Within PET-OMat-S (machine-learned potential), Pt2S2SeTe (Cm) (remark: doubtful: it relaxed to a cell whose proportions differ from the given one's by over 8%) is found to have a Hill shear modulus of 21.03 GPa, an E_VRH of 50.84 GPa, a Poisson's ratio (Voigt–Reuss–Hill average) of 0.208, a polycrystalline P-wave velocity of 2.621 km/s, an aggregate shear-wave velocity VS of 1.591 km/s and a Debye temperature from elastic constants of 186.8 K.